{"compound": "NiW2Si", "space_group": "P4/mmm, no. 123", "method": "PBEsol", "E_form [eV/atom]": 0.02}
{"compound": "ZnAu2SiS4", "space_group": "I-42m, no. 121", "method": "WC", "remark": "doubtful: the gap is so narrow that the bands may be inverted", "hole effective mass (harmonic mean over directions) [mₑ]": 0.167}
{"compound": "NiRhIrTa", "space_group": "Pmmm, no. 47", "method": "r²SCAN+rVV10", "average volume per atom [Å^3/atom]": 13.8}
{"compound": "CdLiCsF6", "space_group": "P312, no. 149", "method": "PET-MAD-S 1.6 (machine-learned potential)", "elastic stiffness c44 [GPa]": 12.09, "Poisson's ratio (Hill)": 0.312, "speed of sound (longitudinal, polycrystalline) [km/s]": 3.195, "S-wave velocity of the polycrystalline material [km/s]": 1.669, "ΘD (elastic) [K]": 211.2}